DD-r²SCAN predicts that Sr on Zr's site in monoclinic ZrO2 (space group P21/c) (net spin 0 μB at charge 0 and 1 μB at charge -1, in a metastable form at charge -1) (remark: one charge is never the lowest (negative U); from an extrapolated curve; such values missed their lab check) has a relaxation energy in charge state 0, from the equilibrium geometry of charge state -1 of 3.02 eV. HISS gives Sn on Ga's site next to a vacancy of Ga in InGaZnO4 (space group P2/m) (with its cations ordered, net spin 1 μB at charge +1 and 2 μB at charge 0, in a metastable form at charge +1) (remark: may be a broken-symmetry spin state; one charge is never the lowest (negative U); the spin is unsure; such values missed their lab check) a relaxation energy in charge state +1, from the equilibrium geometry of charge state 0 of 1.21 eV, a dimensionless Huang–Rhys coupling constant S for the defect relaxing in charge state +1 from its charge 0 geometry of 37, a 1D effective phonon energy ħΩ, charge +1, +1/0 CCD of 29 meV, a relaxation energy in charge state 0, from the equilibrium geometry of charge state +1 of 1.29 eV, a dimensionless Huang–Rhys coupling constant S for the defect relaxing in charge state 0 from its charge +1 geometry of 36 and a 1D effective phonon energy ħΩ, charge 0, +1/0 CCD of 32 meV.